Simulation summary

Task: estimate the HSE result for C on O's site with added F near the interface of amorphous Al2O3 on amorphous InGaZnO4 (1.2 Å into the amorphous InGaZnO4 from interface 1) (remark: one site in one model; one charge is only metastable; a nearby site is lower; a lower state of another sort isn't counted; includes a wider rearrangement of the stack; this method missed its lab check).
Answer: transition level above valence band of amorphous InGaZnO4 (+3/+2) 4.15 eV

Q: What does HISS give for hydrogen interstitial near the heterointerface of an amorphous SiO₂ film on amorphous InGaZnO₄ (distance to interface 1 = 0.9 Å, in a-InGaZnO₄, CN(O) = 1 at q = +1, CN(Ga) = 2 at q = -1) (remark: one site in one model; one charge is only metastable; the glass itself may hold the carrier; the same calculation in HSE06 missed its lab check)?
A: The transition level above valence band of amorphous InGaZnO4 (+1/-1) is 4.43 eV.